Simulation summary

Q: What does r2SCAN+rVV10 give for Y substituting for Al paired with O substituting for N at the 180° domain wall on (10-10) in wurtzite AlN (the zigzag inversion boundary IDB*, charge +1, defect at (0.333, 0.667, 0) and (-0.333, 0.333, 0) of the non-polar parent's cell, one defect per 93 Å² of wall) (remark: not checked against measurements; uncorrected for its images' field, which can attract the wall)?
A: The defect binding energy at the domain wall, where positive values favour binding is 0.202 eV and the absolute domain-to-domain energy difference of the defect is 0.000 eV.

Task: estimate the r2SCAN on r2SCAN+rVV10 geometries result for Ca in place of Ba at the 180° domain wall on (100) in tetragonal BaTiO3 (with a and b clamped to SrTiO3, charge 0, defect at (0, 0, 0) of the non-polar parent's cell, one defect per 65 Å² of wall) (remark: not checked against measurements; the defect partly reverses its neighbours).
Answer: defect binding energy at the domain wall, where positive values favour binding 0.000 eV and absolute domain-to-domain energy difference of the defect 0.000 eV

Task: estimate the HSE06 on r2SCAN+rVV10 geometries result for Si substituting for Al paired with C substituting for N at the 180° domain wall on (21-30) in wurtzite AlN (an IDB* with a kink every 2½ cells, whose step moves those kinks, charge 0, defect at (0.333, 0.667, 0) and (-0.333, 0.333, 0) of the non-polar parent's cell, one defect per 82 Å² of wall) (remark: not checked against measurements).
Answer: defect binding energy at the domain wall, where positive values favour binding 0.073 eV and absolute domain-to-domain energy difference of the defect 0.000 eV

Task: estimate the LDA on r2SCAN+rVV10 geometries result for an interstitial proton bonded to oxygen at a (11-20)-oriented 180° domain wall of wurtzite ZnO (the armchair inversion boundary, charge +1, one defect per 116 Å² of wall) (remark: not checked against measurements; the defect partly reverses its neighbours; uncorrected for its images' field, which can attract the wall).
Answer: defect binding energy at the domain wall, where positive values favour binding 0.359 eV and absolute domain-to-domain energy difference of the defect 0.000 eV

Q: What does r2SCAN+rVV10 give for substitutional Yb on the Al site at the 180° domain wall lying in the (11-20) plane of wurtzite AlN (the armchair inversion boundary, charge 0, one defect per 107 Å² of wall) (remark: not checked against measurements)?
A: The defect binding energy at the domain wall, where positive values favour binding is 0.028 eV and the absolute domain-to-domain energy difference of the defect is 0.000 eV.

Task: estimate the HSE06 on r2SCAN+rVV10 geometries result for Zr_Ti at the 180° (100) domain wall in tetragonal PbTiO3 (with a and b clamped to SrTiO3, charge 0, defect at (0.5, 0.5, 0.5) of the non-polar parent's cell, one defect per 145 Å² of wall) (remark: not checked against measurements).
Answer: defect binding energy at the domain wall, where positive values favour binding 0.104 eV and absolute domain-to-domain energy difference of the defect 0.002 eV

Task: estimate the LDA on r2SCAN+rVV10 geometries result for Bi in place of Pb at the 180° domain wall on (100) in tetragonal PbTiO3 (with a and b clamped to SrTiO3, charge +1, defect at (0, 0, 0) of the non-polar parent's cell, one defect per 65 Å² of wall) (remark: not checked against measurements; uncorrected for its images' field, which can attract the wall).
Answer: defect binding energy at the domain wall, where positive values favour binding 0.014 eV and absolute domain-to-domain energy difference of the defect 0.002 eV

Q: What does PBEsol on r2SCAN+rVV10 geometries give for Sc in place of Ga paired with Sc in place of Ga at the 180° domain wall on (21-30) in wurtzite GaN (an IDB* with a kink every 2½ cells, whose step moves those kinks, charge 0, defect at (0.333, 0.667, 0) and (-0.333, 0.333, -0.5) of the non-polar parent's cell, one defect per 87 Å² of wall) (remark: not checked against measurements)?
A: The defect binding energy at the domain wall, where positive values favour binding is 0.222 eV and the absolute domain-to-domain energy difference of the defect is 0.000 eV.

Task: estimate the r2SCAN+rVV10 result for a vacancy on the O sublattice at the 180° ferroelectric domain wall on (100) in polar orthorhombic (Pca2₁) HfO2 (with the tetragonal pattern reversed and the polar layers in register, charge +1, defect at (0.25, 0.75, 0.25) of the non-polar parent's cell, 3-fold O site, one defect per 51 Å² of wall) (remark: not checked against measurements; the wall slides freely from some places; uncorrected for its images' field, which can attract the wall).
Answer: defect binding energy at the domain wall, where positive values favour binding 0.571 eV

Task: estimate the LDA on r2SCAN+rVV10 geometries result for Mg in place of Zn paired with a vacancy of O at the 180° domain wall on (21-30) in wurtzite ZnO (an IDB* with a kink every 2½ cells, whose step moves those kinks, charge 0, defect at (0.333, 0.667, 0) and (0.333, 0.667, -0.5) of the non-polar parent's cell, one defect per 89 Å² of wall) (remark: not checked against measurements).
Answer: defect binding energy at the domain wall, where positive values favour binding 0.106 eV and absolute domain-to-domain energy difference of the defect 0.458 eV

Task: estimate the r2SCAN+rVV10 result for a proton bound to O at the 180° domain wall on (100) in tetragonal PbTiO3 (with a and b clamped to SrTiO3, charge +1, defect at (0.5, 0, 0.5) of the non-polar parent's cell, one defect per 65 Å² of wall) (remark: not checked against measurements; uncorrected for its images' field, which can attract the wall).
Answer: defect binding energy at the domain wall, where positive values favour binding 0.237 eV and absolute domain-to-domain energy difference of the defect 0.001 eV

Q: What does PBEsol on r2SCAN+rVV10 geometries give for a vacancy of Pb at the head-to-tail 90° domain wall on (101) in tetragonal PbTiO3 (charge -2, defect at (0, 0, 0) of the non-polar parent's cell, one defect per 89 Å² of wall) (remark: not checked against measurements; the periodic cell distorts the wall's potential step; uncorrected for its images' field, which can attract the wall)?
A: The defect binding energy at the domain wall, where positive values favour binding is 0.076 eV and the absolute domain-to-domain energy difference of the defect is 0.002 eV.

Task: estimate the r2SCAN on r2SCAN+rVV10 geometries result for Nb_Ti at the 180° (100) domain wall in tetragonal BaTiO3 (with a and b clamped to SrTiO3, charge +1, defect at (0.5, 0.5, 0.5) of the non-polar parent's cell, one defect per 65 Å² of wall) (remark: not checked against measurements; uncorrected for its images' field, which can attract the wall).
Answer: defect binding energy at the domain wall, where positive values favour binding 0.003 eV and absolute domain-to-domain energy difference of the defect 0.000 eV

Task: estimate the PBEsol on r2SCAN+rVV10 geometries result for Ta in place of Hf paired with N in place of O at the 180° domain wall on (010) in polar orthorhombic (Pca21) HfO2 (with the tetragonal pattern reversed and the polar layers in register, which is locally Pbca, charge 0, defect at (0, 0, 0) and (0.25, -0.25, -0.25) of the non-polar parent's cell, 3-fold O site, one defect per 53 Å² of wall) (remark: not checked against measurements).
Answer: defect binding energy at the domain wall, where positive values favour binding -0.004 eV and absolute domain-to-domain energy difference of the defect 0.392 eV

Task: estimate the r2SCAN+rVV10 result for W-for-Hf substitution at the (010)-plane 180° ferroelectric domain wall in o-phase (Pca2_1) Hf0.5Zr0.5O2 (with the tetragonal pattern reversed and the polar layers in register, which is locally Pbca, cations ordered in planes that alternate along c, charge +2, defect at (0, 0, 0) of the non-polar parent's cell, one defect per 53 Å² of wall) (remark: not checked against measurements; uncorrected for its images' field, which can attract the wall).
Answer: defect binding energy at the domain wall, where positive values favour binding -0.010 eV and absolute domain-to-domain energy difference of the defect 0.000 eV

Q: What does r2SCAN on r2SCAN+rVV10 geometries give for substitutional Hf on the Al site at the 180° domain wall lying in the (10-10) plane of wurtzite AlN (the zigzag inversion boundary IDB*, charge +1, one defect per 185 Å² of wall) (remark: not checked against measurements; uncorrected for its images' field, which can attract the wall)?
A: The defect binding energy at the domain wall, where positive values favour binding is 0.019 eV and the absolute domain-to-domain energy difference of the defect is 0.000 eV.

Q: What does HSE06 on r2SCAN+rVV10 geometries give for N-for-O substitution at the (010)-plane 180° ferroelectric domain wall in o-phase (Pca2_1) Hf0.5Zr0.5O2 (with the tetragonal pattern kept and the polar layers in register, cations ordered in planes that alternate along c, charge -1, defect at (0.25, 0.75, 0.25) of the non-polar parent's cell, 3-fold O site, one defect per 53 Å² of wall) (remark: not checked against measurements; the wall slides freely from some places; the wall is held partway through a step, so it depends on the defects' spacing; uncorrected for its images' field, which can attract the wall)?
A: The defect binding energy at the domain wall, where positive values favour binding is 0.249 eV.

Task: estimate the LDA on r2SCAN+rVV10 geometries result for Y in place of Zr paired with a vacancy of O at the 180° domain wall on (100) in polar orthorhombic (Pca21) ZrO2 (with the tetragonal pattern reversed and the polar layers in register, charge +1, defect at (0, 0, 0) and (0.25, -0.25, -0.25) of the non-polar parent's cell, 3-fold O site, one defect per 51 Å² of wall) (remark: not checked against measurements; the wall slides freely from some places; the wall is held partway through a step, so it depends on the defects' spacing; uncorrected for its images' field, which can attract the wall).
Answer: defect binding energy at the domain wall, where positive values favour binding 0.800 eV

Q: What does PBEsol on r2SCAN+rVV10 geometries give for substitutional La on the Ga site at the 180° domain wall lying in the (10-10) plane of wurtzite GaN (the zigzag inversion boundary IDB*, charge 0, one defect per 99 Å² of wall) (remark: not checked against measurements)?
A: The defect binding energy at the domain wall, where positive values favour binding is 0.159 eV and the absolute domain-to-domain energy difference of the defect is 0.000 eV.

Task: estimate the r2SCAN+rVV10 result for La-for-Hf substitution at the (010)-plane 180° ferroelectric domain wall in o-phase (Pca2_1) HfO2 (with the tetragonal pattern reversed and the polar layers in register, which is locally Pbca, charge -1, defect at (0, 0, 0) of the non-polar parent's cell, one defect per 53 Å² of wall) (remark: not checked against measurements; uncorrected for its images' field, which can attract the wall).
Answer: defect binding energy at the domain wall, where positive values favour binding 0.082 eV and absolute domain-to-domain energy difference of the defect 0.000 eV

Task: estimate the HSE06 on r2SCAN+rVV10 geometries result for F-for-O substitution at the (010)-plane 180° ferroelectric domain wall in o-phase (Pca2_1) HfO2 (with the tetragonal pattern reversed and the polar layers in register, which is locally Pbca, charge +1, defect at (0.25, 0.75, 0.25) of the non-polar parent's cell, 3-fold O site, one defect per 53 Å² of wall) (remark: not checked against measurements; uncorrected for its images' field, which can attract the wall).
Answer: defect binding energy at the domain wall, where positive values favour binding 0.001 eV and absolute domain-to-domain energy difference of the defect 0.000 eV

Task: estimate the r2SCAN on r2SCAN+rVV10 geometries result for substitutional Co on the Zn site at the 180° domain wall lying in the (21-30) plane of wurtzite ZnO (an IDB* with a kink every 2½ cells, whose step moves those kinks, charge 0, one defect per 89 Å² of wall) (remark: not checked against measurements).
Answer: defect binding energy at the domain wall, where positive values favour binding 0.009 eV and absolute domain-to-domain energy difference of the defect 0.000 eV

Task: estimate the r2SCAN+rVV10 result for substitutional O on the N site at the 180° domain wall lying in the (21-30) plane of wurtzite AlN (an IDB* with a kink every 2½ cells, whose step moves those kinks, at +2% biaxial strain across the polar axis, charge +1, one defect per 82 Å² of wall) (remark: not checked against measurements; uncorrected for its images' field, which can attract the wall).
Answer: defect binding energy at the domain wall, where positive values favour binding 0.121 eV and absolute domain-to-domain energy difference of the defect 0.000 eV

Task: estimate the PBEsol on r2SCAN+rVV10 geometries result for La_Hf–V_O complex at the 180° (010) domain wall in orthorhombic Pca2_1 Hf0.5Zr0.5O2 (with the tetragonal pattern reversed and the polar layers in register, which is locally Pbca, cations ordered in planes that alternate along c, charge +1, defect at (0, 0, 0) and (0.25, -0.25, 0.25) of the non-polar parent's cell, 3-fold O site, one defect per 53 Å² of wall) (remark: not checked against measurements; the defect's form is only metastable; uncorrected for its images' field, which can attract the wall).
Answer: defect binding energy at the domain wall, where positive values favour binding 0.066 eV and absolute domain-to-domain energy difference of the defect 0.001 eV